Relaxed structures from a DFT study of adsorbed atomic F on the (110) surface of NiAl (Pm-3m); unreconstructed, with the step along [1-11], on the vicinal (5 4 -1) surface with terraces 10.5 Å wide, one F per 9.9 Å of step

They can include metastable forms, forms that only their symmetry keeps from distorting, and reference structures, such as a clean host or a free molecule. Many lattices were held, and may come from another functional.

A slab (46 Al, 1 F and 46 Ni atoms), relaxed in PBEsol with the first 44 atoms held:
93
Lattice="9.9174 0 0 0 10.712 0 0 0 23.7" pbc="T T F"
Al 0.826 6.886 5.491
Ni 3.306 6.886 5.491
Al 5.785 6.886 5.491
Ni 8.264 6.886 5.491
Ni 1.653 9.182 5.932
Al 4.132 9.182 5.932
Ni 6.612 9.182 5.932
Al 9.091 9.182 5.932
Ni 0 0.765 6.374
Al 2.479 0.765 6.374
Ni 4.959 0.765 6.374
Al 7.438 0.765 6.374
Al 0.826 3.061 6.816
Ni 3.306 3.061 6.816
Al 5.785 3.061 6.816
Ni 8.264 3.061 6.816
Ni 1.653 5.356 7.258
Al 4.132 5.356 7.258
Ni 6.612 5.356 7.258
Al 9.091 5.356 7.258
Ni 0 7.651 7.699
Al 2.479 7.651 7.699
Ni 4.959 7.651 7.699
Al 7.438 7.651 7.699
Al 0.826 9.947 8.141
Ni 3.306 9.947 8.141
Al 5.785 9.947 8.141
Ni 8.264 9.947 8.141
Ni 1.653 1.53 8.583
Al 4.132 1.53 8.583
Ni 6.612 1.53 8.583
Al 9.091 1.53 8.583
Ni 0 3.826 9.025
Al 2.479 3.826 9.025
Ni 4.959 3.826 9.025
Al 7.438 3.826 9.025
Al 0.826 6.121 9.466
Ni 3.306 6.121 9.466
Al 5.785 6.121 9.466
Ni 8.264 6.121 9.466
Ni 1.653 8.417 9.908
Al 4.132 8.417 9.908
Ni 6.612 8.417 9.908
Al 9.091 8.417 9.908
Ni 0.002 10.71 10.336
Al 2.481 10.708 10.33
Ni 4.965 10.708 10.333
Al 7.44 10.709 10.338
Ni 8.262 2.287 10.75
Al 0.826 2.3 10.782
Ni 3.302 2.295 10.768
Al 5.784 2.302 10.774
Ni 1.625 4.595 11.243
Al 4.116 4.595 11.243
Ni 6.575 4.598 11.251
Al 9.074 4.595 11.261
Al 2.465 6.885 11.676
Ni 4.948 6.865 11.689
Al 7.43 6.88 11.686
Ni 9.897 6.856 11.701
Al 0.808 9.176 12.094
Ni 3.287 9.18 12.102
Al 5.771 9.181 12.091
Ni 8.247 9.18 12.103
Ni 1.659 0.749 12.507
Al 4.144 0.763 12.502
Ni 6.606 0.766 12.52
Al 9.096 0.77 12.528
Al 7.471 3.044 12.919
Ni 0.053 3.085 12.985
Al 2.499 3.058 12.965
Ni 4.978 3.086 12.984
Ni 3.288 5.383 13.404
Ni 8.224 5.387 13.478
Al 0.83 5.409 13.593
Al 5.782 5.423 13.597
Ni 1.63 7.714 13.772
Ni 6.585 7.731 13.773
Al 4.107 7.653 13.968
Al 9.071 7.657 13.967
Ni 4.936 9.966 14.19
Ni 9.894 9.957 14.196
Al 2.461 9.913 14.409
Al 7.425 9.93 14.403
Ni 3.333 1.466 14.576
Ni 8.259 1.504 14.626
Al 0.818 1.437 14.808
Al 5.784 1.448 14.85
Ni 6.667 3.658 14.978
Ni 1.63 3.656 15.054
Al 4.173 3.764 15.192
Al 9.079 3.753 15.162
F 3.15 4.169 16.532

A slab (46 Al, 1 F and 46 Ni atoms), relaxed in PBEsol with the first 44 atoms held:
93
Lattice="9.9174 0 0 0 10.712 0 0 0 23.7" pbc="T T F"
Al 0.826 6.886 5.491
Ni 3.306 6.886 5.491
Al 5.785 6.886 5.491
Ni 8.264 6.886 5.491
Ni 1.653 9.182 5.932
Al 4.132 9.182 5.932
Ni 6.612 9.182 5.932
Al 9.091 9.182 5.932
Ni 0 0.765 6.374
Al 2.479 0.765 6.374
Ni 4.959 0.765 6.374
Al 7.438 0.765 6.374
Al 0.826 3.061 6.816
Ni 3.306 3.061 6.816
Al 5.785 3.061 6.816
Ni 8.264 3.061 6.816
Ni 1.653 5.356 7.258
Al 4.132 5.356 7.258
Ni 6.612 5.356 7.258
Al 9.091 5.356 7.258
Ni 0 7.651 7.699
Al 2.479 7.651 7.699
Ni 4.959 7.651 7.699
Al 7.438 7.651 7.699
Al 0.826 9.947 8.141
Ni 3.306 9.947 8.141
Al 5.785 9.947 8.141
Ni 8.264 9.947 8.141
Ni 1.653 1.53 8.583
Al 4.132 1.53 8.583
Ni 6.612 1.53 8.583
Al 9.091 1.53 8.583
Ni 0 3.826 9.025
Al 2.479 3.826 9.025
Ni 4.959 3.826 9.025
Al 7.438 3.826 9.025
Al 0.826 6.121 9.466
Ni 3.306 6.121 9.466
Al 5.785 6.121 9.466
Ni 8.264 6.121 9.466
Ni 1.653 8.417 9.908
Al 4.132 8.417 9.908
Ni 6.612 8.417 9.908
Al 9.091 8.417 9.908
Ni 0.009 10.704 10.338
Ni 4.961 10.709 10.337
Al 7.442 10.708 10.326
Al 2.484 10.699 10.354
Ni 8.278 2.289 10.749
Al 0.843 2.281 10.778
Ni 3.317 2.285 10.751
Al 5.796 2.297 10.763
Ni 1.614 4.596 11.24
Al 4.11 4.603 11.248
Ni 6.576 4.601 11.239
Al 9.069 4.601 11.251
Al 2.47 6.883 11.674
Ni 4.938 6.859 11.697
Al 7.425 6.883 11.683
Ni 9.893 6.858 11.689
Al 0.806 9.176 12.101
Al 5.768 9.176 12.081
Ni 8.24 9.185 12.09
Ni 3.277 9.191 12.173
Al 4.151 0.771 12.526
Ni 6.625 0.755 12.503
Al 9.102 0.776 12.516
Ni 1.673 0.719 12.574
Al 2.507 3.049 12.909
Al 7.469 3.049 12.916
Ni 0.039 3.078 12.937
Ni 5.003 3.083 12.929
Ni 3.267 5.388 13.465
Ni 8.228 5.398 13.467
Al 0.818 5.417 13.589
Al 5.783 5.411 13.592
Ni 1.635 7.715 13.748
Ni 6.59 7.73 13.77
Al 4.126 7.648 13.96
Al 9.073 7.675 13.964
Ni 4.964 9.96 14.171
Ni 9.885 9.994 14.18
Al 7.429 9.93 14.412
Ni 3.299 1.519 14.586
Ni 8.261 1.504 14.613
Al 2.471 9.877 14.714
Al 0.81 1.482 14.829
Al 5.774 1.458 14.823
Ni 1.711 3.672 14.973
Ni 6.667 3.659 14.977
Al 4.141 3.746 15.134
Al 9.094 3.754 15.133
F 2.48 9.502 16.367

A slab (46 Al, 1 F and 46 Ni atoms), relaxed in PBEsol with the first 44 atoms held:
93
Lattice="9.9174 0 0 0 10.712 0 0 0 23.7" pbc="T T F"
Al 0.826 6.886 5.491
Ni 3.306 6.886 5.491
Al 5.785 6.886 5.491
Ni 8.264 6.886 5.491
Ni 1.653 9.182 5.932
Al 4.132 9.182 5.932
Ni 6.612 9.182 5.932
Al 9.091 9.182 5.932
Ni 0 0.765 6.374
Al 2.479 0.765 6.374
Ni 4.959 0.765 6.374
Al 7.438 0.765 6.374
Al 0.826 3.061 6.816
Ni 3.306 3.061 6.816
Al 5.785 3.061 6.816
Ni 8.264 3.061 6.816
Ni 1.653 5.356 7.258
Al 4.132 5.356 7.258
Ni 6.612 5.356 7.258
Al 9.091 5.356 7.258
Ni 0 7.651 7.699
Al 2.479 7.651 7.699
Ni 4.959 7.651 7.699
Al 7.438 7.651 7.699
Al 0.826 9.947 8.141
Ni 3.306 9.947 8.141
Al 5.785 9.947 8.141
Ni 8.264 9.947 8.141
Ni 1.653 1.53 8.583
Al 4.132 1.53 8.583
Ni 6.612 1.53 8.583
Al 9.091 1.53 8.583
Ni 0 3.826 9.025
Al 2.479 3.826 9.025
Ni 4.959 3.826 9.025
Al 7.438 3.826 9.025
Al 0.826 6.121 9.466
Ni 3.306 6.121 9.466
Al 5.785 6.121 9.466
Ni 8.264 6.121 9.466
Ni 1.653 8.417 9.908
Al 4.132 8.417 9.908
Ni 6.612 8.417 9.908
Al 9.091 8.417 9.908
Ni 0.007 10.702 10.339
Ni 4.96 10.707 10.338
Al 7.44 10.706 10.327
Al 2.482 10.696 10.354
Ni 3.314 2.282 10.749
Al 0.84 2.279 10.777
Al 5.794 2.292 10.762
Ni 8.276 2.287 10.75
Ni 1.607 4.591 11.244
Al 4.103 4.599 11.249
Ni 6.569 4.594 11.242
Al 9.063 4.597 11.254
Al 2.463 6.879 11.674
Ni 4.93 6.852 11.696
Al 7.419 6.879 11.682
Ni 9.886 6.853 11.691
Al 0.798 9.17 12.103
Al 5.76 9.169 12.081
Ni 8.234 9.182 12.092
Ni 3.267 9.185 12.177
Ni 6.618 0.746 12.504
Al 4.143 0.764 12.524
Al 9.096 0.768 12.516
Ni 1.665 0.714 12.57
Al 2.502 3.04 12.909
Al 7.464 3.04 12.917
Ni 0.036 3.068 12.937
Ni 4.997 3.072 12.927
Ni 3.255 5.383 13.467
Ni 8.216 5.391 13.469
Al 0.807 5.41 13.591
Al 5.772 5.405 13.591
Ni 1.624 7.708 13.749
Ni 6.58 7.724 13.769
Al 4.117 7.64 13.96
Al 9.063 7.668 13.964
Ni 4.95 9.954 14.17
Ni 9.878 9.985 14.186
Al 7.418 9.921 14.414
Ni 3.293 1.504 14.587
Ni 8.257 1.493 14.612
Al 2.461 9.865 14.729
Al 0.806 1.472 14.831
Al 5.767 1.45 14.822
Ni 1.703 3.666 14.971
Ni 6.658 3.654 14.975
Al 4.132 3.736 15.131
Al 9.085 3.744 15.132
F 2.504 9.426 16.365

A slab (46 Al, 1 F and 46 Ni atoms), relaxed in PBEsol with the first 44 atoms held:
93
Lattice="9.9174 0 0 0 10.712 0 0 0 23.7" pbc="T T F"
Al 0.826 6.886 5.491
Ni 3.306 6.886 5.491
Al 5.785 6.886 5.491
Ni 8.264 6.886 5.491
Ni 1.653 9.182 5.932
Al 4.132 9.182 5.932
Ni 6.612 9.182 5.932
Al 9.091 9.182 5.932
Ni 0 0.765 6.374
Al 2.479 0.765 6.374
Ni 4.959 0.765 6.374
Al 7.438 0.765 6.374
Al 0.826 3.061 6.816
Ni 3.306 3.061 6.816
Al 5.785 3.061 6.816
Ni 8.264 3.061 6.816
Ni 1.653 5.356 7.258
Al 4.132 5.356 7.258
Ni 6.612 5.356 7.258
Al 9.091 5.356 7.258
Ni 0 7.651 7.699
Al 2.479 7.651 7.699
Ni 4.959 7.651 7.699
Al 7.438 7.651 7.699
Al 0.826 9.947 8.141
Ni 3.306 9.947 8.141
Al 5.785 9.947 8.141
Ni 8.264 9.947 8.141
Ni 1.653 1.53 8.583
Al 4.132 1.53 8.583
Ni 6.612 1.53 8.583
Al 9.091 1.53 8.583
Ni 0 3.826 9.025
Al 2.479 3.826 9.025
Ni 4.959 3.826 9.025
Al 7.438 3.826 9.025
Al 0.826 6.121 9.466
Ni 3.306 6.121 9.466
Al 5.785 6.121 9.466
Ni 8.264 6.121 9.466
Ni 1.653 8.417 9.908
Al 4.132 8.417 9.908
Ni 6.612 8.417 9.908
Al 9.091 8.417 9.908
Ni 4.968 0.001 10.333
Ni 0.013 10.709 10.334
Al 7.446 10.711 10.325
Al 2.496 10.69 10.352
Ni 3.317 2.286 10.749
Al 0.845 2.289 10.769
Al 5.8 2.305 10.762
Ni 8.286 2.288 10.753
Ni 1.62 4.59 11.244
Al 4.113 4.606 11.256
Ni 6.574 4.613 11.257
Al 9.072 4.599 11.257
Al 2.467 6.88 11.68
Ni 4.931 6.868 11.722
Al 7.419 6.888 11.686
Ni 9.88 6.856 11.687
Al 0.813 9.189 12.077
Al 5.775 9.186 12.075
Ni 8.252 9.191 12.086
Ni 3.3 9.156 12.212
Ni 1.672 0.749 12.527
Al 4.153 0.777 12.513
Ni 6.642 0.776 12.495
Al 9.116 0.767 12.526
Al 2.529 3.045 12.923
Ni 0.064 3.063 12.942
Ni 5.019 3.08 12.938
Al 7.487 3.051 12.923
Ni 3.274 5.405 13.474
Ni 8.221 5.396 13.471
Al 0.819 5.4 13.59
Al 5.777 5.433 13.616
Ni 1.543 7.709 13.705
Ni 6.566 7.757 13.773
Al 9.042 7.671 13.969
Al 4.104 7.658 14.103
Ni 5.029 10.026 14.145
Ni 0.024 9.966 14.195
Al 7.468 9.941 14.407
Al 2.504 9.881 14.53
Ni 3.334 1.48 14.613
Ni 8.297 1.509 14.618
Al 0.855 1.448 14.842
Al 5.813 1.485 14.833
Ni 1.721 3.658 14.984
Ni 6.689 3.682 14.982
Al 4.147 3.748 15.135
Al 9.114 3.754 15.135
F 3.278 8.466 15.614

A slab (46 Al, 1 F and 46 Ni atoms), relaxed in PBEsol with the first 44 atoms held:
93
Lattice="9.9174 0 0 0 10.712 0 0 0 23.7" pbc="T T F"
Al 0.826 6.886 5.491
Ni 3.306 6.886 5.491
Al 5.785 6.886 5.491
Ni 8.264 6.886 5.491
Ni 1.653 9.182 5.932
Al 4.132 9.182 5.932
Ni 6.612 9.182 5.932
Al 9.091 9.182 5.932
Ni 0 0.765 6.374
Al 2.479 0.765 6.374
Ni 4.959 0.765 6.374
Al 7.438 0.765 6.374
Al 0.826 3.061 6.816
Ni 3.306 3.061 6.816
Al 5.785 3.061 6.816
Ni 8.264 3.061 6.816
Ni 1.653 5.356 7.258
Al 4.132 5.356 7.258
Ni 6.612 5.356 7.258
Al 9.091 5.356 7.258
Ni 0 7.651 7.699
Al 2.479 7.651 7.699
Ni 4.959 7.651 7.699
Al 7.438 7.651 7.699
Al 0.826 9.947 8.141
Ni 3.306 9.947 8.141
Al 5.785 9.947 8.141
Ni 8.264 9.947 8.141
Ni 1.653 1.53 8.583
Al 4.132 1.53 8.583
Ni 6.612 1.53 8.583
Al 9.091 1.53 8.583
Ni 0 3.826 9.025
Al 2.479 3.826 9.025
Ni 4.959 3.826 9.025
Al 7.438 3.826 9.025
Al 0.826 6.121 9.466
Ni 3.306 6.121 9.466
Al 5.785 6.121 9.466
Ni 8.264 6.121 9.466
Ni 1.653 8.417 9.908
Al 4.132 8.417 9.908
Ni 6.612 8.417 9.908
Al 9.091 8.417 9.908
Ni 0.008 10.709 10.334
Al 2.49 10.685 10.349
Ni 4.964 10.702 10.338
Al 7.44 10.707 10.33
Ni 3.305 2.278 10.744
Ni 8.27 2.289 10.749
Al 0.83 2.295 10.759
Al 5.787 2.295 10.758
Ni 1.611 4.595 11.237
Al 4.111 4.597 11.24
Ni 6.569 4.595 11.241
Al 9.063 4.603 11.251
Al 2.452 6.876 11.693
Al 7.411 6.879 11.671
Ni 9.879 6.862 11.695
Ni 4.908 6.869 11.769
Al 0.804 9.186 12.085
Al 5.766 9.177 12.103
Ni 8.244 9.183 12.09
Ni 3.304 9.127 12.183
Ni 1.637 0.762 12.503
Al 4.123 0.764 12.512
Ni 6.604 0.767 12.498
Al 9.085 0.769 12.52
Al 2.502 3.033 12.909
Al 7.465 3.045 12.919
Ni 0.035 3.074 12.929
Ni 4.995 3.055 12.933
Ni 3.259 5.343 13.413
Ni 8.219 5.391 13.462
Al 0.816 5.417 13.589
Al 5.777 5.388 13.576
Ni 1.578 7.748 13.757
Ni 6.588 7.707 13.752
Al 9.049 7.667 13.971
Al 4.094 7.6 14.231
Ni 4.92 9.999 14.178
Ni 9.877 9.975 14.192
Al 7.406 9.926 14.395
Al 2.435 9.952 14.401
Ni 3.304 1.504 14.614
Ni 8.258 1.497 14.617
Al 0.814 1.465 14.828
Al 5.776 1.462 14.835
Ni 1.703 3.667 14.965
Ni 6.664 3.658 14.982
Al 9.093 3.749 15.125
Al 4.13 3.758 15.128
F 3.989 7.437 15.919

A slab (46 Al, 1 F and 46 Ni atoms), relaxed in PBEsol with the first 44 atoms held:
93
Lattice="9.9174 0 0 0 10.712 0 0 0 23.7" pbc="T T F"
Al 0.826 6.886 5.491
Ni 3.306 6.886 5.491
Al 5.785 6.886 5.491
Ni 8.264 6.886 5.491
Ni 1.653 9.182 5.932
Al 4.132 9.182 5.932
Ni 6.612 9.182 5.932
Al 9.091 9.182 5.932
Ni 0 0.765 6.374
Al 2.479 0.765 6.374
Ni 4.959 0.765 6.374
Al 7.438 0.765 6.374
Al 0.826 3.061 6.816
Ni 3.306 3.061 6.816
Al 5.785 3.061 6.816
Ni 8.264 3.061 6.816
Ni 1.653 5.356 7.258
Al 4.132 5.356 7.258
Ni 6.612 5.356 7.258
Al 9.091 5.356 7.258
Ni 0 7.651 7.699
Al 2.479 7.651 7.699
Ni 4.959 7.651 7.699
Al 7.438 7.651 7.699
Al 0.826 9.947 8.141
Ni 3.306 9.947 8.141
Al 5.785 9.947 8.141
Ni 8.264 9.947 8.141
Ni 1.653 1.53 8.583
Al 4.132 1.53 8.583
Ni 6.612 1.53 8.583
Al 9.091 1.53 8.583
Ni 0 3.826 9.025
Al 2.479 3.826 9.025
Ni 4.959 3.826 9.025
Al 7.438 3.826 9.025
Al 0.826 6.121 9.466
Ni 3.306 6.121 9.466
Al 5.785 6.121 9.466
Ni 8.264 6.121 9.466
Ni 1.653 8.417 9.908
Al 4.132 8.417 9.908
Ni 6.612 8.417 9.908
Al 9.091 8.417 9.908
Ni 0.009 10.701 10.339
Al 2.485 10.707 10.331
Ni 4.969 10.71 10.335
Al 7.452 10.685 10.348
Ni 8.267 2.277 10.743
Al 0.832 2.296 10.759
Ni 3.315 2.29 10.751
Al 5.791 2.295 10.762
Ni 1.614 4.597 11.239
Ni 6.573 4.597 11.235
Al 9.073 4.597 11.237
Al 4.108 4.606 11.253
Al 2.459 6.879 11.671
Ni 4.928 6.866 11.696
Al 7.417 6.879 11.69
Ni 9.873 6.871 11.773
Al 0.817 9.177 12.106
Ni 3.297 9.183 12.091
Al 5.771 9.187 12.085
Ni 8.273 9.132 12.176
Ni 1.653 0.77 12.5
Al 4.133 0.771 12.522
Ni 6.605 0.759 12.505
Al 9.089 0.764 12.514
Al 2.509 3.048 12.92
Al 7.463 3.035 12.907
Ni 0.038 3.057 12.934
Ni 4.995 3.079 12.933
Ni 8.223 5.347 13.408
Ni 3.268 5.397 13.466
Al 0.824 5.386 13.572
Al 5.782 5.421 13.591
Ni 1.646 7.706 13.751
Ni 6.556 7.748 13.757
Al 4.106 7.67 13.972
Al 9.062 7.601 14.236
Ni 4.934 9.975 14.19
Ni 9.889 9.998 14.181
Al 2.46 9.929 14.393
Al 7.407 9.951 14.402
Ni 3.303 1.503 14.619
Ni 8.266 1.506 14.614
Al 0.821 1.461 14.837
Al 5.778 1.466 14.826
Ni 1.708 3.658 14.984
Ni 6.666 3.669 14.965
Al 4.138 3.752 15.128
Al 9.091 3.761 15.126
F 9.072 7.352 15.917

A slab (46 Al, 1 F and 46 Ni atoms), relaxed in PBEsol with the first 44 atoms held:
93
Lattice="9.9174 0 0 0 10.712 0 0 0 23.7" pbc="T T F"
Al 0.826 6.886 5.491
Ni 3.306 6.886 5.491
Al 5.785 6.886 5.491
Ni 8.264 6.886 5.491
Ni 1.653 9.182 5.932
Al 4.132 9.182 5.932
Ni 6.612 9.182 5.932
Al 9.091 9.182 5.932
Ni 0 0.765 6.374
Al 2.479 0.765 6.374
Ni 4.959 0.765 6.374
Al 7.438 0.765 6.374
Al 0.826 3.061 6.816
Ni 3.306 3.061 6.816
Al 5.785 3.061 6.816
Ni 8.264 3.061 6.816
Ni 1.653 5.356 7.258
Al 4.132 5.356 7.258
Ni 6.612 5.356 7.258
Al 9.091 5.356 7.258
Ni 0 7.651 7.699
Al 2.479 7.651 7.699
Ni 4.959 7.651 7.699
Al 7.438 7.651 7.699
Al 0.826 9.947 8.141
Ni 3.306 9.947 8.141
Al 5.785 9.947 8.141
Ni 8.264 9.947 8.141
Ni 1.653 1.53 8.583
Al 4.132 1.53 8.583
Ni 6.612 1.53 8.583
Al 9.091 1.53 8.583
Ni 0 3.826 9.025
Al 2.479 3.826 9.025
Ni 4.959 3.826 9.025
Al 7.438 3.826 9.025
Al 0.826 6.121 9.466
Ni 3.306 6.121 9.466
Al 5.785 6.121 9.466
Ni 8.264 6.121 9.466
Ni 1.653 8.417 9.908
Al 4.132 8.417 9.908
Ni 6.612 8.417 9.908
Al 9.091 8.417 9.908
Al 2.478 0 10.343
Ni 0.005 10.711 10.336
Ni 4.967 10.706 10.329
Al 7.443 10.706 10.332
Al 0.835 2.293 10.789
Ni 3.309 2.301 10.762
Al 5.796 2.3 10.756
Ni 8.279 2.282 10.755
Ni 1.621 4.588 11.249
Ni 6.585 4.606 11.236
Al 4.111 4.606 11.265
Al 9.084 4.589 11.268
Al 2.465 6.875 11.69
Ni 4.937 6.869 11.696
Al 7.422 6.888 11.676
Ni 9.897 6.858 11.708
Al 0.814 9.179 12.093
Ni 3.287 9.178 12.104
Al 5.772 9.179 12.091
Ni 8.251 9.178 12.097
Al 4.156 0.759 12.491
Ni 6.619 0.757 12.512
Al 9.103 0.752 12.526
Ni 1.662 0.755 12.566
Al 2.513 3.046 12.949
Ni 5.013 3.064 12.928
Al 7.469 3.054 12.9
Ni 0.059 3.03 13.02
Ni 3.25 5.386 13.505
Ni 8.206 5.416 13.454
Al 0.813 5.403 13.592
Al 5.769 5.419 13.578
Ni 1.624 7.72 13.779
Ni 6.585 7.733 13.77
Al 4.11 7.661 13.971
Al 9.067 7.662 13.977
Ni 9.911 9.95 14.205
Ni 4.957 9.968 14.195
Al 2.479 9.911 14.419
Al 7.443 9.933 14.411
Ni 3.378 1.459 14.56
Ni 8.265 1.523 14.591
Al 5.805 1.454 14.844
Al 0.802 1.4 14.938
Ni 1.738 3.709 15.026
Ni 6.648 3.667 14.962
Al 4.174 3.746 15.124
Al 9.023 3.807 15.103
F 1.095 2.202 16.483

A slab (46 Al, 1 F and 46 Ni atoms), relaxed in PBEsol with the first 44 atoms held:
93
Lattice="9.9174 0 0 0 10.712 0 0 0 23.7" pbc="T T F"
Al 0.826 6.886 5.491
Ni 3.306 6.886 5.491
Al 5.785 6.886 5.491
Ni 8.264 6.886 5.491
Ni 1.653 9.182 5.932
Al 4.132 9.182 5.932
Ni 6.612 9.182 5.932
Al 9.091 9.182 5.932
Ni 0 0.765 6.374
Al 2.479 0.765 6.374
Ni 4.959 0.765 6.374
Al 7.438 0.765 6.374
Al 0.826 3.061 6.816
Ni 3.306 3.061 6.816
Al 5.785 3.061 6.816
Ni 8.264 3.061 6.816
Ni 1.653 5.356 7.258
Al 4.132 5.356 7.258
Ni 6.612 5.356 7.258
Al 9.091 5.356 7.258
Ni 0 7.651 7.699
Al 2.479 7.651 7.699
Ni 4.959 7.651 7.699
Al 7.438 7.651 7.699
Al 0.826 9.947 8.141
Ni 3.306 9.947 8.141
Al 5.785 9.947 8.141
Ni 8.264 9.947 8.141
Ni 1.653 1.53 8.583
Al 4.132 1.53 8.583
Ni 6.612 1.53 8.583
Al 9.091 1.53 8.583
Ni 0 3.826 9.025
Al 2.479 3.826 9.025
Ni 4.959 3.826 9.025
Al 7.438 3.826 9.025
Al 0.826 6.121 9.466
Ni 3.306 6.121 9.466
Al 5.785 6.121 9.466
Ni 8.264 6.121 9.466
Ni 1.653 8.417 9.908
Al 4.132 8.417 9.908
Ni 6.612 8.417 9.908
Al 9.091 8.417 9.908
Ni 0.009 0.001 10.335
Al 2.487 10.707 10.33
Ni 4.969 10.711 10.339
Al 7.446 10.706 10.335
Al 0.827 2.306 10.794
Ni 3.306 2.295 10.769
Al 5.792 2.298 10.761
Ni 8.277 2.289 10.762
Ni 1.626 4.597 11.234
Ni 6.588 4.607 11.244
Al 4.114 4.605 11.256
Al 9.079 4.596 11.257
Al 2.469 6.883 11.679
Ni 4.942 6.868 11.701
Al 7.429 6.882 11.69
Ni 9.897 6.866 11.689
Al 0.813 9.176 12.094
Ni 3.293 9.177 12.1
Al 5.773 9.182 12.099
Ni 8.25 9.178 12.105
Ni 1.664 0.742 12.501
Al 4.141 0.768 12.527
Ni 6.62 0.759 12.514
Al 9.106 0.766 12.526
Al 7.456 3.046 12.915
Ni 4.992 3.069 12.926
Ni 0.008 3.109 13.043
Al 2.496 3.051 12.95
Al 0.835 5.405 13.542
Ni 3.279 5.405 13.465
Ni 8.234 5.37 13.472
Al 5.781 5.421 13.586
Ni 1.631 7.715 13.775
Ni 6.593 7.733 13.783
Al 9.074 7.647 13.973
Al 4.114 7.667 13.973
Ni 4.946 9.971 14.203
Ni 9.903 9.955 14.196
Al 2.469 9.919 14.404
Al 7.436 9.94 14.41
Ni 3.316 1.482 14.627
Ni 8.278 1.524 14.616
Al 0.839 1.449 14.783
Al 5.787 1.452 14.842
Ni 1.758 3.678 15.03
Ni 6.626 3.66 14.961
Al 4.14 3.744 15.13
Al 9.001 3.794 15.245
F 0.165 4.219 16.523

A slab (46 Al, 1 F and 46 Ni atoms), relaxed in PBEsol with the first 44 atoms held:
93
Lattice="9.9174 0 0 0 10.712 0 0 0 23.7" pbc="T T F"
Al 0.826 6.886 5.491
Ni 3.306 6.886 5.491
Al 5.785 6.886 5.491
Ni 8.264 6.886 5.491
Ni 1.653 9.182 5.932
Al 4.132 9.182 5.932
Ni 6.612 9.182 5.932
Al 9.091 9.182 5.932
Ni 0 0.765 6.374
Al 2.479 0.765 6.374
Ni 4.959 0.765 6.374
Al 7.438 0.765 6.374
Al 0.826 3.061 6.816
Ni 3.306 3.061 6.816
Al 5.785 3.061 6.816
Ni 8.264 3.061 6.816
Ni 1.653 5.356 7.258
Al 4.132 5.356 7.258
Ni 6.612 5.356 7.258
Al 9.091 5.356 7.258
Ni 0 7.651 7.699
Al 2.479 7.651 7.699
Ni 4.959 7.651 7.699
Al 7.438 7.651 7.699
Al 0.826 9.947 8.141
Ni 3.306 9.947 8.141
Al 5.785 9.947 8.141
Ni 8.264 9.947 8.141
Ni 1.653 1.53 8.583
Al 4.132 1.53 8.583
Ni 6.612 1.53 8.583
Al 9.091 1.53 8.583
Ni 0 3.826 9.025
Al 2.479 3.826 9.025
Ni 4.959 3.826 9.025
Al 7.438 3.826 9.025
Al 0.826 6.121 9.466
Ni 3.306 6.121 9.466
Al 5.785 6.121 9.466
Ni 8.264 6.121 9.466
Ni 1.653 8.417 9.908
Al 4.132 8.417 9.908
Ni 6.612 8.417 9.908
Al 9.091 8.417 9.908
Ni 0.006 10.709 10.337
Al 2.486 10.708 10.326
Ni 4.97 10.703 10.339
Al 7.445 10.697 10.353
Ni 3.327 2.288 10.749
Ni 8.281 2.283 10.748
Al 0.842 2.296 10.763
Al 5.807 2.281 10.776
Ni 1.622 4.6 11.24
Ni 6.576 4.595 11.241
Al 9.072 4.601 11.249
Al 4.114 4.6 11.254
Al 2.467 6.883 11.683
Ni 4.934 6.859 11.69
Al 7.43 6.883 11.672
Ni 9.9 6.859 11.696
Al 0.81 9.176 12.082
Ni 3.284 9.187 12.093
Al 5.766 9.175 12.102
Ni 8.236 9.191 12.179
Ni 1.672 0.753 12.503
Al 4.149 0.776 12.515
Al 9.114 0.769 12.525
Ni 6.634 0.719 12.57
Al 2.519 3.047 12.917
Al 7.476 3.044 12.909
Ni 0.054 3.079 12.93
Ni 5.013 3.074 12.938
Ni 3.27 5.397 13.468
Ni 8.226 5.388 13.464
Al 0.826 5.411 13.592
Al 5.777 5.414 13.588
Ni 6.594 7.711 13.745
Ni 1.631 7.73 13.771
Al 9.087 7.645 13.959
Al 4.115 7.674 13.964
Ni 0.008 9.962 14.172
Ni 4.931 9.991 14.181
Al 2.474 9.927 14.415
Ni 3.309 1.499 14.612
Ni 8.266 1.509 14.589
Al 7.43 9.874 14.712
Al 0.823 1.458 14.825
Al 5.778 1.477 14.831
Ni 1.713 3.66 14.976
Ni 6.674 3.67 14.97
Al 4.14 3.75 15.131
Al 9.102 3.743 15.131
F 7.509 9.384 16.334
